At the r2SCAN level, Mn4PtPd2Ni3 (space group P4mm) shows a net magnetization of 1.92 μB per atom. At the PBEsol+SOC level, CrCu2 (space group I4/mmm) shows a net magnetization of 0.00 μB per atom. According to rVV10, C4H4O2 (space group P21) (+3% biaxial strain in the (001) plane) has a strain energy of 0.753 meV atom⁻¹ and a mean in-plane normal stress in the tension-positive convention of 0.409 GPa. According to r2SCAN, K3MgZn2P3O12 (space group C2) (remark: doubtful: it includes the strain energy of another functional's geometry) has a ΔEf of -2.47 eV atom⁻¹. According to PET-OMat-S (machine-learned potential), SnSe (space group I4/m) (-0.8% biaxial strain in the (001) plane) has a strain energy of 0.247 meV atom⁻¹ and a mean in-plane normal stress in the tension-positive convention of -0.143 GPa. According to HSE06+D3, BClBrI (space group P21/m) (biaxial ε∥ = -1%, (010) plane) has a calculated lowest direct band-gap energy E_dir of 4.692 eV. According to MACE-MPA-0 (machine-learned potential), K4NiPdTe4 (space group C2/m) has a volume per atom of 33.3 Å³/atom. According to PET-OMat-S (machine-learned potential), HfSi5CGe5 (space group P3m1) has a ΔEf of 0.30 eV atom⁻¹.